Calculated properties

* RhSi growth on the Si-terminated (011) surface of MnP-type RhSi (lattice parameters b < a < c) by thermal ALD with Rh(CH2CHCH2)3 first and SiH3Cl second, doses: 10 Pa for 2 s then 100 Pa for 10 s, with 5 s purges: a mean-field microkinetic model on r²SCAN+rVV10//rev-vdW-DF2 (worse than guessing on published processes) (remark: this model missed its lab check; growth from the precursor alone may be false; the precursor already loosens a ligand as it lands; the model has no sink for the precursor's carbon, so any that stays limits growth; some by-products' volatility is assumed; self-limited growth; the deposit may be partly another silicide or the metal) net GPC (Rh, 100 °C) 0.16 atoms/nm², net GPC (Si, 100 °C) 0.21 atoms/nm²